When CsAg3Se2 (C2/m, #12) is calculated with r²SCAN+rVV10, the DOS effective mass of electrons m_de is 0.19 mₑ, the lightest principal electron mass is 0.21 mₑ, the maximum directional electron effective mass is 0.22 mₑ, the CB to CB+1 separation ΔE at the CBM k-point is 1.31 eV, the valence-band DOS effective mass is 2.12 mₑ and the effective hole mass m_h* along the direction of smallest mass is 0.25 mₑ.

We ran DFT-r2SCAN on LiCu5Br6 (P3m1, #156) and found that its DOS effective mass of electrons m_de is 0.33 mₑ, its lightest principal electron mass is 0.34 mₑ, its maximum directional electron effective mass is 0.36 mₑ, its CB to CB+1 separation ΔE at the CBM k-point is 0.84 eV, its valence-band DOS effective mass is 3.28 mₑ and its effective hole mass m_h* along the direction of smallest mass is 1.50 mₑ.

We ran DFT-r2SCAN on Zn3BeS4 (Pm, #6) and found that its DOS effective mass of electrons m_de is 0.24 mₑ, its lightest principal electron mass is 0.23 mₑ, its maximum directional electron effective mass is 0.27 mₑ, its CB to CB+1 separation ΔE at the CBM k-point is 0.54 eV, its valence-band DOS effective mass is 1.10 mₑ and its effective hole mass m_h* along the direction of smallest mass is 0.49 mₑ.

When AgAuCl2 (Pccm) is calculated with DFT-r2SCAN, the DOS effective mass of electrons m_de is 0.75 mₑ, the lightest principal electron mass is 0.42 mₑ, the maximum directional electron effective mass is 1.29 mₑ, the CB to CB+1 separation ΔE at the CBM k-point is 1.08 eV, the valence-band DOS effective mass is 0.63 mₑ and the effective hole mass m_h* along the direction of smallest mass is 0.26 mₑ.

We ran r²SCAN+rVV10 on ReGaSi (P4/nmm, #129) and found that its DOS effective mass of electrons m_de is 1.37 mₑ, its lightest principal electron mass is 0.39 mₑ, its maximum directional electron effective mass is 0.61 mₑ, its CB to CB+1 separation ΔE at the CBM k-point is 1.97 eV, its valence-band DOS effective mass is 1.19 mₑ and its effective hole mass m_h* along the direction of smallest mass is 0.25 mₑ.

We ran DFT-r2SCAN on LaAcO2Te (Cmcm, #63) and found that its DOS effective mass of electrons m_de is 0.72 mₑ, its lightest principal electron mass is 0.46 mₑ, its maximum directional electron effective mass is 2.41 mₑ, its CB to CB+1 separation ΔE at the CBM k-point is 0.20 eV, its valence-band DOS effective mass is 3.67 mₑ and its effective hole mass m_h* along the direction of smallest mass is 0.44 mₑ.

When SmMnO3 (Pnma) is calculated with DFT-r2SCAN, the DOS effective mass of electrons m_de is 3.07 mₑ, the lightest principal electron mass is 0.54 mₑ, the maximum directional electron effective mass is 6.95 mₑ, the CB to CB+1 separation ΔE at the CBM k-point is 0.96 eV, the valence-band DOS effective mass is 3.58 mₑ and the effective hole mass m_h* along the direction of smallest mass is 1.62 mₑ.

We ran DFT-r2SCAN on Ca5Si2N6 (C2/m) and found that its DOS effective mass of electrons m_de is 1.93 mₑ, its lightest principal electron mass is 0.40 mₑ, its maximum directional electron effective mass is 14.01 mₑ, its CB to CB+1 separation ΔE at the CBM k-point is 0.23 eV, its valence-band DOS effective mass is 3.00 mₑ and its effective hole mass m_h* along the direction of smallest mass is 1.07 mₑ.

When CsSb2I5Cl2 (Fmm2, #42) is calculated with r²SCAN+rVV10, the DOS effective mass of electrons m_de is 0.79 mₑ, the lightest principal electron mass is 0.17 mₑ, the CB to CB+1 separation ΔE at the CBM k-point is 0.11 eV, the valence-band DOS effective mass is 0.70 mₑ, the effective hole mass m_h* along the direction of smallest mass is 0.17 mₑ and the vertical energy spacing from the valence band edge to the next band below is 0.20 eV.

When kesterite-type copper zinc silicon selenide is calculated with DFT-r2SCAN, the DOS effective mass of electrons m_de is 0.14 mₑ, the lightest principal electron mass is 0.15 mₑ, the maximum directional electron effective mass is 0.15 mₑ, the CB to CB+1 separation ΔE at the CBM k-point is 0.91 eV, the valence-band DOS effective mass is 1.51 mₑ and the effective hole mass m_h* along the direction of smallest mass is 0.79 mₑ.

We ran r²SCAN+rVV10 on KLiAl2Sb2 (P-6m2) and found that its DOS effective mass of electrons m_de is 0.70 mₑ, its lightest principal electron mass is 0.37 mₑ, its maximum directional electron effective mass is 0.67 mₑ, its CB to CB+1 separation ΔE at the CBM k-point is 1.34 eV, its valence-band DOS effective mass is 1.46 mₑ and its effective hole mass m_h* along the direction of smallest mass is 0.14 mₑ.

We ran DFT-r2SCAN on Cu2SiSeS2 (Imm2, #44) and found that its DOS effective mass of electrons m_de is 0.84 mₑ, its lightest principal electron mass is 0.16 mₑ, its maximum directional electron effective mass is 1.59 mₑ, its CB to CB+1 separation ΔE at the CBM k-point is 1.80 eV, its valence-band DOS effective mass is 2.10 mₑ and its effective hole mass m_h* along the direction of smallest mass is 0.37 mₑ.

When CuPt-ordered In0.5Al0.5P (R3m, #160) is calculated with r²SCAN+rVV10, the DOS effective mass of electrons m_de is 0.83 mₑ, the lightest principal electron mass is 0.29 mₑ, the maximum directional electron effective mass is 0.39 mₑ, the CB to CB+1 separation ΔE at the CBM k-point is 0.60 eV, the valence-band DOS effective mass is 1.19 mₑ and the effective hole mass m_h* along the direction of smallest mass is 0.34 mₑ.

We ran r²SCAN+rVV10 on digallium pentatelluride (I4/m, #87) and found that its DOS effective mass of electrons m_de is 0.57 mₑ, its lightest principal electron mass is 0.17 mₑ, its maximum directional electron effective mass is 0.26 mₑ, its CB to CB+1 separation ΔE at the CBM k-point is 0.88 eV, its valence-band DOS effective mass is 2.45 mₑ and its effective hole mass m_h* along the direction of smallest mass is 0.35 mₑ.

When Ba3Th3Sb2As4 (P-3m1) is calculated with r²SCAN+rVV10, the DOS effective mass of electrons m_de is 0.73 mₑ, the lightest principal electron mass is 0.25 mₑ, the maximum directional electron effective mass is 0.27 mₑ, the CB to CB+1 separation ΔE at the CBM k-point is 0.67 eV, the valence-band DOS effective mass is 1.33 mₑ and the effective hole mass m_h* along the direction of smallest mass is 0.51 mₑ.

When orthorhombic LaGaO3 (Pnma) is calculated with DFT-r2SCAN, the DOS effective mass of electrons m_de is 0.48 mₑ, the lightest principal electron mass is 0.40 mₑ, the maximum directional electron effective mass is 0.58 mₑ, the CB to CB+1 separation ΔE at the CBM k-point is 0.58 eV, the valence-band DOS effective mass is 5.36 mₑ and the effective hole mass m_h* along the direction of smallest mass is 1.94 mₑ.

When rhombohedral K2Sn2O3 is calculated with r²SCAN+rVV10, the DOS effective mass of electrons m_de is 0.83 mₑ, the lightest principal electron mass is 0.41 mₑ, the maximum directional electron effective mass is 0.61 mₑ, the CB to CB+1 separation ΔE at the CBM k-point is 0.00 eV, the valence-band DOS effective mass is 0.23 mₑ and the effective hole mass m_h* along the direction of smallest mass is 0.19 mₑ.

We ran DFT-r2SCAN on YCuS2 (P212121) and found that its DOS effective mass of electrons m_de is 0.64 mₑ, its lightest principal electron mass is 0.40 mₑ, its maximum directional electron effective mass is 0.90 mₑ, its CB to CB+1 separation ΔE at the CBM k-point is 0.34 eV, its valence-band DOS effective mass is 1.60 mₑ and its effective hole mass m_h* along the direction of smallest mass is 0.95 mₑ.

We ran r²SCAN+rVV10 on Ge2SeBr2 (Pmn21, #31) and found that its DOS effective mass of electrons m_de is 1.23 mₑ, its lightest principal electron mass is 0.30 mₑ, its maximum directional electron effective mass is 8.08 mₑ, its CB to CB+1 separation ΔE at the CBM k-point is 0.00 eV, its valence-band DOS effective mass is 1.30 mₑ and its effective hole mass m_h* along the direction of smallest mass is 0.23 mₑ.

We ran DFT-r2SCAN on CdSb2O6 (P-31m) and found that its DOS effective mass of electrons m_de is 0.27 mₑ, its lightest principal electron mass is 0.26 mₑ, its maximum directional electron effective mass is 0.31 mₑ, its CB to CB+1 separation ΔE at the CBM k-point is 4.15 eV, its valence-band DOS effective mass is 12.73 mₑ and its effective hole mass m_h* along the direction of smallest mass is 1.85 mₑ.

We ran r²SCAN+rVV10 on Sn6SiO8 (F-43m) and found that its DOS effective mass of electrons m_de is 1.19 mₑ, its lightest principal electron mass is 0.48 mₑ, its maximum directional electron effective mass is 0.48 mₑ, its CB to CB+1 separation ΔE at the CBM k-point is 1.52 eV, its valence-band DOS effective mass is 6.47 mₑ and its effective hole mass m_h* along the direction of smallest mass is 1.38 mₑ.

We ran DFT-r2SCAN on La2MgGeO6 (Fm-3m, #225) and found that its DOS effective mass of electrons m_de is 1.02 mₑ, its lightest principal electron mass is 0.66 mₑ, its maximum directional electron effective mass is 0.66 mₑ, its CB to CB+1 separation ΔE at the CBM k-point is 0.00 eV, its valence-band DOS effective mass is 7.13 mₑ and its effective hole mass m_h* along the direction of smallest mass is 1.72 mₑ.

When AgIn2PS2 (I-4m2, #119) is calculated with r²SCAN+rVV10, the DOS effective mass of electrons m_de is 0.11 mₑ, the lightest principal electron mass is 0.11 mₑ, the maximum directional electron effective mass is 0.14 mₑ, the CB to CB+1 separation ΔE at the CBM k-point is 1.87 eV, the valence-band DOS effective mass is 1.55 mₑ and the effective hole mass m_h* along the direction of smallest mass is 0.68 mₑ.

We ran r²SCAN+rVV10 on ordered BiSI0.5Br0.5 (Pmm2, #25) and found that its DOS effective mass of electrons m_de is 0.90 mₑ, its lightest principal electron mass is 0.08 mₑ, its maximum directional electron effective mass is 2.64 mₑ, its CB to CB+1 separation ΔE at the CBM k-point is 0.01 eV, its valence-band DOS effective mass is 1.78 mₑ and its effective hole mass m_h* along the direction of smallest mass is 0.52 mₑ.